InGaZnO4 quenched into the amorphous state at 3 K ps⁻¹, Zn atom (bonded to 5 O; 3.84 Å from the defect) at an O vacancy holding one H (charge +1; as H on metal; the missing O was bonded to 1 In, 1 Ga and 2 Zn; nearest metals Zn at 1.7 Å, Zn at 1.8 Å, Ga at 2.1 Å, In at 3.0 Å and Zn at 3.2 Å) by LAK on r2SCAN geometries (remark: such values missed their lab check; a learned potential made the glass; includes a lasting rearrangement of the glass) → ⁶⁷Zn NMR quadrupolar coupling parameter C_Q 12.5 MHz